Formula & Space group & System & Functional & Remark & Result \\
\hline
a Si vacancy near the interface of SiO2 on 4H-SiC(11-20) & - & 6.8 Å into the 4H-SiC from interface 2, at a site bonded to 4 C & HSE06 & one site in one model; this method missed its lab check & (-2/-3) charge transition level above the VBM of amorphous SiO2 4.88 eV; depth of the (-2/-3) defect level below the conduction band edge of amorphous SiO2 2.59 eV \\
beta-gallium oxide & C2/m, monoclinic & N–Ga defect pair (N_O–Ga_i), charge state 0, at the O site coordinated by 3 Ga at 1.84–1.94 Å & r2SCAN & such values missed their lab check, which had only other elements & Ga 2p EB(defective) − EB(pristine) in the initial-state picture for an atom 1.0 Å from the defect centre -0.17 eV; Ga 2p binding-energy shift from the defect-free crystal in the initial-state approximation (average of 2 atoms 2.1 Å from the defect center) -0.17 eV; Ga 2p EB(defective) − EB(pristine) in the initial-state picture for an atom 2.7 Å from the defect centre 0.00 eV; Ga 2p binding-energy shift from the defect-free crystal in the initial-state approximation (average of 2 atoms 3.1 Å from the defect center) -0.08 eV; Ga 2p EB(defective) − EB(pristine) in the initial-state picture for an atom 3.2 Å from the defect centre -0.04 eV \\
Si (silicon) & - & diffusion of interstitial Na, path: the lowest for long-range travel, charge +1 & HSE06 & the same calculation in r2SCAN missed its lab check & lowest principal component of the activation elastic dipole tensor, transition state minus the orientation average of the ground state (positive if the crystal expands) -5.1 eV; middle principal value of the elastic dipole difference between the transition state and the orientational average of the ground state, positive for expansion 5.7 eV; maximum eigenvalue of the elastic dipole difference P_saddle − ⟨Pgs⟩, with ⟨ ⟩ the average over orientations (positive = expansive) 5.7 eV \\
rutile modification of TiO2 & - & (111) film coherently strained to IrO2, space group C2/m, ideal rutile axes with a ≤ b & PBEsol on r²SCAN+rVV10 geometries & not checked against measurements; its symmetry isn't settled & average Born effective charge of Ti along the a axis 6.14 e; average Ti Born charge Z* parallel to b 6.14 e; average Born effective charge of Ti along the c axis 7.41 e; average Born effective charge of O along the a axis -3.07 e; average O Born charge Z* parallel to b -3.07 e; average Born effective charge of O along the c axis -3.71 e \\
C adatom on Ir(111) & - & 1.7 × 10¹⁴ C atoms/cm², lowest-energy position & rev-vdW-DF2 & - & C height above the topmost atoms of the clean surface 1.07 angstrom; minimum C–Ir interatomic distance 1.95 angstrom; net charge on carbon (Bader partitioning) -0.40 e \\
W in place of one N atom 0.8 Å below the N-terminated ε-TaN(10-11) surface & - & off-site relaxation of W & rev-vdW-DF2 & this method missed its lab check on pure metals & substitution energy (W taken from solid W, N returned to gaseous NH3 minus 3/2 H2) 3.59 eV \\
the aqueous oxidation of the Ge-H bond of Ge(GeH3)F2-H (a cluster model of germanium) by H2O2 & - & 3 further explicit waters, etchant at 1 mol/L, multistep oxidation & B3LYP-D4/C-PCM & this method missed its lab check; ωB97M-V's barriers for Ge and SiGe are far above those from measured etch rates & Gibbs free energy increase at 25 °C between the two points that define the ωB97M-V barrier 118.5 kJ mol⁻¹ \\
α-cristobalite SiO2(101) surface with 4.9 single silanol groups per nm² & - & surface Si atom (bonded to 4 O, and to N of the adsorbate; 1.2 Å below the adsorbate-free surface's top heavy atom) beside the adsorbed product of the step O-Hf(NEtMe)3* + N2H4 → O-Hf(NEtMe)2(NHNH2)* + HNEtMe (earlier: Hf(NEtMe)4 binds at O-H and loses NEtMe as HNEtMe), adsorbed at an areal density of 0.61/nm² & r²SCAN+rVV10 & the product may have lower forms & Si-O bond length (min) 1.63 angstrom; d_max(Si–O) 1.69 angstrom; interatomic distance of the Si-N bond (substrate to adsorbate) 2.10 angstrom \\
methyl-terminated OSG (SiCOH) with Me/Si ≈ 0.33 (Si30C10O55H30 cell) & - & reaction Si-O + NH3 → Si-NH2 + H-O of one molecule with one Si-O bond, lowest identified by screening such bonds & rev-vdW-DF2 on r²SCAN+rVV10 geometries & barely checked against measurements; the glass is a bond-switching model; probably about 0.2 eV too low, to judge by coupled cluster on molecules & reaction barrier measured from the free molecule and the empty glass 0.56 eV \\
reaction RuHCl2(g) + e⁻ → RuCl2⁻(g) + H(g) & - & - & PBE0-D3(BJ)//ωB97X-D3(BJ) & not checked against measurements & reaction threshold energy from thermochemistry at 0 K -0.24 eV \\
wet-etch step in which aqueous HF2⁻ breaks the Si-Ge bond of the SiGe cluster model SiH2(OH)-GeH3 & - & with 3 extra explicit water molecules and 1 M etchant, via an associative route & PBE0-D3(BJ)/SMD//B3LYP-D4 & this method missed its lab check; the change with temperature is unreliable; ωB97M-V's barriers for Ge and SiGe are far above those from measured etch rates & log10 of the pseudo-first-order Eyring rate constant per bond in s⁻¹ at 80 °C and 1 mol/L etchant 3.8 \\
Σ51 [1-10](117) symmetric tilt boundary in a bicrystal of fcc rhodium & - & - & r2SCAN & - & distance from the center of the largest interstitial hole to the nearest nucleus 2.03 angstrom \\
one cadmium atom on an unsupported 1H-phase WSe2 monolayer with one selenium vacancy on the upper side & - & - & r²SCAN+rVV10 & this method missed its lab check & binding energy at the most stable site, relative to the free atom (positive = bound) 0.41 eV; saddle-point energy for passing through, measured from the free-atom limit 4.84 eV; ΔE at the most stable site vs. bulk Cd 0.92 eV; energy at the through-sheet saddle point with respect to bulk cadmium 6.16 eV; ΔE_min (ref. adatom on pristine sheet) -0.19 eV; energy relative to an adatom on the pristine sheet at the transition state for passing through 5.06 eV \\
(OH)_S defect in isolated 1L 1T-PtS2 & - & - & HSE06 & a hybrid suits the metal reservoir poorly; a lower bound, as the guest's own compounds aren't counted; not checked against measurements & charge-neutral formation energy, Pt-rich limit, with O2 and H2 molecules as the O and H references -1.07 eV; charge-neutral formation energy, S-rich limit, with O2 and H2 molecules as the O and H references -0.35 eV \\
HfCl4 adsorbate on a clean GaP(110) substrate & - & non-dissociative adsorption, θ = 0.80 nm⁻² & RPBE-D3//r²SCAN+rVV10 & the same calculation in r2SCAN+rVV10 missed its lab check & binding energy to the surface (negative if bound) -1.08 eV \\
Ca-doped polar orthorhombic ZrO2 (Pca2₁) with Ca on 3.12% of cation sites and charge-compensating vacancies on 1.56% of O sites & - & biaxially strained (+1%) (111) film, single Zr31CaO63 SQS, coherent polarization reversal by exchange of the polar and nonpolar spacer layers & r2SCAN & the same calculation in r2SCAN+rVV10 missed its lab check; real films switch at far lower fields & intrinsic Ec from the steepest slope of the path (forward) 7.1 MV/cm; intrinsic coercive field from the maximum slope of the switching path, backward 6.5 MV/cm \\
gaseous BCl(OiPr) & - & name: chloro(isopropoxo)boron & ωB97X-D3(BJ) & - & Hirshfeld partial charge on boron 0.11 e; Hirshfeld partial charge on chlorine -0.09 e; Hirshfeld charge q(OiPr) -0.02 e; Hirshfeld ρs(B) 0.74; Hirshfeld ρs(Cl) 0.14; spin population on the O-i-Pr fragment from Hirshfeld analysis 0.12 \\
amorphous Hf2Si2O5N2 & - & reaction Hf-N + HF → Hf-F + H-N of one molecule with one Hf-N bond, at one 2.12 Å bond picked for a low product, with the attacked Hf bonded to 3 N and 3 O, and the leaving N to 2 Si and 1 Hf at angles of 121° and 123° to the bond & PBE0-D3(BJ) on r²SCAN+rVV10 geometries & a learned potential made the glass; the molecule splits at another bond first; the attacked bond doesn't fully break & calculated zone-centre energy gap of the cell at the product geometry 4.87 eV \\
4H-silicon carbide & - & Na incorporated on the Si sublattice (NaSi), at the 2a Wyckoff position with 4 C nearest neighbours, average distance 1.88 Å & r2SCAN & the spin is unsure; this charge state isn't settled & μ_Na in the PAW sphere at defect charge state q = +1 0.04 Bohr magnetons \\
reduced-density amorphous InGaZnO4 (ρ = 5.53 g cm⁻³) & - & O atom (bonded to 3 Ga at 1.88 to 1.93 Å), quenched structure 7, no defects & LAK on r²SCAN geometries & such values missed their lab check; a learned potential made the glass & NQCC C_Q for ¹⁷O 4.72 MHz \\
clean monoclinic HfO2(-111) surface & - & C atom (in C9H24HfN3; bonded to 3 H and N; C-N 1.48 Å; one of 2 alike) of the adsorbed product of the step Hf(NEtMe)4 → Hf(NEtMe)3* + NEtMe*, adsorbed at an areal density of 0.76/nm² & r²SCAN on r²SCAN+rVV10 geometries & the product may have lower forms & C Bader charge (ground state) 0.26 e; Bader charge of C with the core hole (hole charge included) -0.81 e; screening electrons gained by the adsorbate with the core hole (Bader count, which overstates charge transfer) 0.18; max–min spread in initial-state C 1s chemical shifts among like atoms 0.18 eV \\
the gas-phase dissociative electron attachment e⁻ + ScEtCl2 → ScCl2⁻ + C2H5 & - & - & ωB97M-V//ωB97X-D3(BJ) & not checked against measurements & reaction threshold energy from thermochemistry at 0 K 1.28 eV \\
vacuum-separated Hf0.5Zr0.5O2 (001) slab containing 6 cation layers and constructed from the monoclinic structure (space group P21/c) & - & Hf and Zr on alternating planes, each surface covered with 1 NH3 per 27 Å² cell & r²SCAN+rVV10 & not checked against measurements; sensitive to the arrangement of H & mean length of the bonds from μ_2-OH to cations on the higher-vacuum-level face 2.16 angstrom; mean Bader charge on OH coordinated to 2 cations on the higher-vacuum-level side -0.71 e \\
fcc Cu(111) junction with an Cl areal density of 12 × 10¹⁸ m⁻² between the two Cu leads & - & bottom-to-top order, close-packed directions parallel, both leads aligned & RPBE & the same calculation in r2SCAN missed its lab check; an idealized interface; a small or negative work is unsure & work of separation at the weakest cut -0.02 J/m² \\